DFT results

formula & system & functional & remark & result \\
\hline
amorphous Ga-Zn mixed oxide with a molar Ga-to-Zn ratio of 1:5 & O atom (neighbours Ga at 1.84 Å (which has 4 O), Zn at 1.91 Å (3 O), Zn at 1.99 Å (4 O); 3.03 Å from the defect) at an O vacancy (charge +2; the missing O was bonded to 1 Ga and 3 Zn; nearest metals Zn at 2.3 Å, Zn at 2.4 Å, Zn at 2.5 Å, Ga at 3.1 Å and Zn at 3.4 Å), 1 eV broadening, energies calibrated against the measured ZnO peak & LAK with a full core hole on r2SCAN geometries & such values missed their lab check; a learned potential made the glass; includes a lasting rearrangement of the glass & E$_{onset}$ (O K-edge, σ = 0.25 Mb) 531.96 eV; centroid energy of the O K-edge absorption spectrum between 528 and 548 eV 538.46 eV; energy of the 1st of 2 peaks in the oxygen K-edge X-ray absorption spectrum 536.0 eV; hν at the 2nd of 2 O K-edge absorption maxima 543.5 eV \\
amorphous In-Ga oxide (In:Ga = 1:5) & O atom (neighbours Ga at 1.80 Å (which has 6 O), Ga at 1.82 Å (4 O)), defect-free, quenched sample 5, 1 eV broadening, energy scale calibrated to ZnO's measured peak & r2SCAN with half a core hole & such values missed their lab check; a learned potential made the glass & E$_{onset}$ (O K-edge, σ = 0.25 Mb) 532.06 eV; centroid energy of the O K-edge absorption spectrum between 528 and 548 eV 538.98 eV; energy of the 1st of 4 peaks in the oxygen K-edge X-ray absorption spectrum 534.4 eV; hν at the 2nd of 4 O K-edge absorption maxima 537.7 eV; oxygen K-edge NEXAFS peak position (3rd peak out of 4) 541.5 eV; O K-edge XAS peak position (4th of 4 peaks) 547.2 eV \\
amorphous In-Ga mixed oxide with a molar In-to-Ga ratio of 3:1 & O atom (neighbours In at 2.07 Å (which has 4 O), Ga at 2.11 Å (6 O), In at 2.17 Å (6 O), In at 2.21 Å (5 O)), pristine structure from quench run 7, 1 eV line broadening, absolute energy scale set by the measured peak of ZnO & r2SCAN with half a core hole & such values missed their lab check; a learned potential made the glass & E$_{onset}$ (O K-edge, σ = 0.25 Mb) 531.72 eV; centroid energy of the O K-edge absorption spectrum between 528 and 548 eV 538.52 eV; energy of the 1st of 3 peaks in the oxygen K-edge X-ray absorption spectrum 533.6 eV; hν at the 2nd of 3 O K-edge absorption maxima 536.2 eV; oxygen K-edge NEXAFS peak position (3rd peak out of 3) 539.1 eV \\
amorphous Ga-Zn mixed oxide with a molar Ga-to-Zn ratio of 1:2 & O atom (neighbours Ga at 1.84 Å (which has 4 O), Ga at 1.89 Å (4 O), Ga at 1.90 Å (4 O)), pristine structure from quench run 2, 1 eV line broadening, absolute energy scale set by the measured peak of ZnO & r2SCAN with half a core hole & such values missed their lab check; a learned potential made the glass & E$_{onset}$ (O K-edge, σ = 0.25 Mb) 533.54 eV; centroid energy of the O K-edge absorption spectrum between 528 and 548 eV 539.30 eV; energy of the 1st of 2 peaks in the oxygen K-edge X-ray absorption spectrum 535.4 eV; hν at the 2nd of 2 O K-edge absorption maxima 538.5 eV \\
amorphous Ga-Zn oxide (Ga:Zn = 1:1) & O atom (of a hydroxyl; neighbours Zn at 1.96 Å (which has 4 O), Zn at 2.04 Å (4 O), Zn at 2.12 Å (4 O); H at 0.979 Å; 0.98 Å from the defect) at interstitial H (charge +1; as a hydroxyl; nearest metals Zn at 2.4 Å, Zn at 2.4 Å, Zn at 2.6 Å, Ga at 2.7 Å and Zn at 2.7 Å), 1 eV broadening, energy scale calibrated to ZnO's measured peak & r2SCAN with a full core hole & such values missed their lab check; a learned potential made the glass; includes a lasting rearrangement of the glass & E$_{onset}$ (O K-edge, σ = 0.25 Mb) 534.05 eV; centroid energy of the O K-edge absorption spectrum between 528 and 548 eV 539.39 eV; energy of the 1st of 3 peaks in the oxygen K-edge X-ray absorption spectrum 536.5 eV; hν at the 2nd of 3 O K-edge absorption maxima 538.3 eV; oxygen K-edge NEXAFS peak position (3rd peak out of 3) 543.2 eV \\
amorphous In-Ga-Zn oxide (In:Ga:Zn = 3:2:1) & O atom (neighbours Zn at 1.90 Å (which has 4 O), In at 2.08 Å (5 O), In at 2.10 Å (6 O)), defect-free, quenched sample 6, 1 eV broadening, energy scale calibrated to ZnO's measured peak & LAK with a full core hole on r2SCAN geometries & such values missed their lab check; a learned potential made the glass & E$_{onset}$ (O K-edge, σ = 0.25 Mb) 530.94 eV; centroid energy of the O K-edge absorption spectrum between 528 and 548 eV 538.45 eV; energy of the 1st of 2 peaks in the oxygen K-edge X-ray absorption spectrum 532.4 eV; hν at the 2nd of 2 O K-edge absorption maxima 539.8 eV \\
amorphous InGaZnO4 of low density (4.75 g/cm³) & O atom (neighbours Ga at 1.83 Å (which has 4 O), Zn at 2.00 Å (4 O), In at 2.06 Å (5 O)), defect-free, quenched sample 7, 1 eV broadening, energy scale calibrated to ZnO's measured peak & r2SCAN with a full core hole & such values missed their lab check; a learned potential made the glass & E$_{onset}$ (O K-edge, σ = 0.25 Mb) 531.98 eV; centroid energy of the O K-edge absorption spectrum between 528 and 548 eV 538.42 eV; energy of the 1st of 4 peaks in the oxygen K-edge X-ray absorption spectrum 535.2 eV; hν at the 2nd of 4 O K-edge absorption maxima 537.7 eV; oxygen K-edge NEXAFS peak position (3rd peak out of 4) 544.5 eV; O K-edge XAS peak position (4th of 4 peaks) 547.1 eV \\
amorphous In-Ga oxide (In:Ga = 1:2) & O atom (neighbours Ga at 1.93 Å (which has 4 O), In at 2.17 Å (5 O), In at 2.25 Å (5 O), In at 2.37 Å (6 O)), defect-free, quenched sample 4, 1 eV broadening, energy scale calibrated to ZnO's measured peak & r2SCAN with a full core hole & such values missed their lab check; a learned potential made the glass & E$_{onset}$ (O K-edge, σ = 0.25 Mb) 532.23 eV; centroid energy of the O K-edge absorption spectrum between 528 and 548 eV 538.10 eV; energy of the 1st of 3 peaks in the oxygen K-edge X-ray absorption spectrum 533.5 eV; hν at the 2nd of 3 O K-edge absorption maxima 536.7 eV; oxygen K-edge NEXAFS peak position (3rd peak out of 3) 538.3 eV \\
amorphous In-Zn mixed oxide with a molar In-to-Zn ratio of 1:3 & O atom (neighbours Zn at 1.94 Å (which has 4 O), Zn at 1.95 Å (5 O), Zn at 1.96 Å (4 O), Zn at 2.04 Å (4 O)), pristine structure from quench run 7, 1 eV line broadening, absolute energy scale set by the measured peak of ZnO & r2SCAN with half a core hole & such values missed their lab check; a learned potential made the glass & E$_{onset}$ (O K-edge, σ = 0.25 Mb) 531.90 eV; centroid energy of the O K-edge absorption spectrum between 528 and 548 eV 539.17 eV; energy of the 1st of 4 peaks in the oxygen K-edge X-ray absorption spectrum 534.3 eV; hν at the 2nd of 4 O K-edge absorption maxima 538.5 eV; oxygen K-edge NEXAFS peak position (3rd peak out of 4) 541.1 eV; O K-edge XAS peak position (4th of 4 peaks) 547.3 eV \\
amorphous In-Ga-Zn oxide (In:Ga:Zn = 1:4:1) & O atom (neighbours Ga at 1.82 Å (which has 3 O), Ga at 1.84 Å (4 O); 2.78 Å from the defect) at an O vacancy (charge 0; the missing O was bonded to 1 In and 2 Ga; nearest metals Ga at 1.6 Å, Ga at 1.7 Å, In at 2.0 Å, Ga at 3.0 Å and Ga at 3.3 Å), 1 eV broadening, energy scale calibrated to ZnO's measured peak & r2SCAN with half a core hole & such values missed their lab check; a learned potential made the glass & E$_{onset}$ (O K-edge, σ = 0.25 Mb) 531.16 eV; centroid energy of the O K-edge absorption spectrum between 528 and 548 eV 538.63 eV; energy of the 1st of 4 peaks in the oxygen K-edge X-ray absorption spectrum 532.2 eV; hν at the 2nd of 4 O K-edge absorption maxima 537.4 eV; oxygen K-edge NEXAFS peak position (3rd peak out of 4) 541.1 eV; O K-edge XAS peak position (4th of 4 peaks) 545.3 eV \\
amorphous mixed oxide of indium, gallium and zinc in the atomic proportions 1:2:1 & O atom (neighbours Ga at 1.75 Å (which has 3 O), Zn at 1.98 Å (4 O), In at 2.25 Å (6 O); 3.41 Å from the defect) at an O vacancy (charge +2; the missing O was bonded to 2 In and 1 Ga; nearest metals Ga at 2.4 Å, In at 2.4 Å, In at 2.4 Å, Zn at 3.0 Å and In at 3.6 Å), 1 eV broadening, energies calibrated against the measured ZnO peak & r2SCAN with a full core hole & such values missed their lab check; a learned potential made the glass & E$_{onset}$ (O K-edge, σ = 0.25 Mb) 530.47 eV; centroid energy of the O K-edge absorption spectrum between 528 and 548 eV 538.20 eV; energy of the 1st of 4 peaks in the oxygen K-edge X-ray absorption spectrum 531.0 eV; hν at the 2nd of 4 O K-edge absorption maxima 534.6 eV; oxygen K-edge NEXAFS peak position (3rd peak out of 4) 537.9 eV; O K-edge XAS peak position (4th of 4 peaks) 543.8 eV \\
amorphous mixed oxide of indium, gallium and zinc in the atomic proportions 2:3:1 & O atom (neighbours Zn at 1.89 Å (which has 4 O), In at 2.04 Å (4 O), In at 2.20 Å (6 O)), pristine structure from quench run 3, 1 eV line broadening, absolute energy scale set by the measured peak of ZnO & LAK with a full core hole on r2SCAN geometries & such values missed their lab check; a learned potential made the glass & E$_{onset}$ (O K-edge, σ = 0.25 Mb) 530.43 eV; centroid energy of the O K-edge absorption spectrum between 528 and 548 eV 538.40 eV; energy of the 1st of 3 peaks in the oxygen K-edge X-ray absorption spectrum 532.4 eV; hν at the 2nd of 3 O K-edge absorption maxima 537.7 eV; oxygen K-edge NEXAFS peak position (3rd peak out of 3) 542.3 eV \\
amorphous mixed oxide of indium, gallium and zinc in the atomic proportions 1:3:6 & O atom (neighbours Zn at 1.94 Å (which has 3 O), Ga at 1.94 Å (4 O), Ga at 1.97 Å (4 O), Zn at 2.37 Å (4 O); 2.0 Å from the defect) at an O vacancy (charge +2; the missing O was bonded to 2 Ga and 1 Zn; nearest metals Ga at 1.6 Å, Ga at 2.0 Å, Zn at 2.4 Å, Ga at 3.3 Å and Zn at 3.3 Å), 1 eV broadening, energies calibrated against the measured ZnO peak & LAK with a full core hole on r2SCAN geometries & such values missed their lab check; a learned potential made the glass; includes a lasting rearrangement of the glass & E$_{onset}$ (O K-edge, σ = 0.25 Mb) 532.36 eV; centroid energy of the O K-edge absorption spectrum between 528 and 548 eV 538.09 eV; energy of the 1st of 3 peaks in the oxygen K-edge X-ray absorption spectrum 533.9 eV; hν at the 2nd of 3 O K-edge absorption maxima 537.4 eV; oxygen K-edge NEXAFS peak position (3rd peak out of 3) 545.1 eV \\
amorphous In-Ga mixed oxide with a molar In-to-Ga ratio of 2:1 & O atom (of a hydroxyl; neighbours In at 2.19 Å (which has 6 O), In at 2.23 Å (6 O), In at 2.40 Å (5 O); H at 0.980 Å; 0.98 Å from the defect) at interstitial H (charge +1; as a hydroxyl; nearest metals In at 2.6 Å, In at 2.6 Å, In at 2.9 Å, In at 3.2 Å and Ga at 3.4 Å), 1 eV broadening, energies calibrated against the measured ZnO peak & r2SCAN with half a core hole & such values missed their lab check; a learned potential made the glass & E$_{onset}$ (O K-edge, σ = 0.25 Mb) 533.64 eV; centroid energy of the O K-edge absorption spectrum between 528 and 548 eV 539.65 eV; energy of the 1st of 3 peaks in the oxygen K-edge X-ray absorption spectrum 534.9 eV; hν at the 2nd of 3 O K-edge absorption maxima 538.5 eV; oxygen K-edge NEXAFS peak position (3rd peak out of 3) 547.0 eV \\
amorphous In-Zn mixed oxide with a molar In-to-Zn ratio of 5:1 & O atom (neighbours In at 2.12 Å (which has 5 O), In at 2.12 Å (6 O), In at 2.18 Å (6 O), Zn at 2.32 Å (5 O)), pristine structure from quench run 7, 1 eV line broadening, absolute energy scale set by the measured peak of ZnO & r2SCAN with a full core hole & such values missed their lab check; a learned potential made the glass & E$_{onset}$ (O K-edge, σ = 0.25 Mb) 531.52 eV; centroid energy of the O K-edge absorption spectrum between 528 and 548 eV 538.27 eV; energy of the 1st of 3 peaks in the oxygen K-edge X-ray absorption spectrum 533.6 eV; hν at the 2nd of 3 O K-edge absorption maxima 538.7 eV; oxygen K-edge NEXAFS peak position (3rd peak out of 3) 545.6 eV \\
amorphous In-Ga-Zn oxide (In:Ga:Zn = 2:1:3) & O atom (neighbours Ga at 1.93 Å (which has 4 O), Zn at 1.95 Å (4 O), Zn at 2.07 Å (4 O), In at 2.38 Å (6 O)), defect-free, quenched sample 6, rearranged to a lower form, 1 eV broadening, energy scale calibrated to ZnO's measured peak & r2SCAN with a full core hole & such values missed their lab check; a learned potential made the glass & E$_{onset}$ (O K-edge, σ = 0.25 Mb) 532.39 eV; centroid energy of the O K-edge absorption spectrum between 528 and 548 eV 538.15 eV; energy of the 1st of 4 peaks in the oxygen K-edge X-ray absorption spectrum 534.5 eV; hν at the 2nd of 4 O K-edge absorption maxima 537.6 eV; oxygen K-edge NEXAFS peak position (3rd peak out of 4) 544.0 eV; O K-edge XAS peak position (4th of 4 peaks) 547.2 eV \\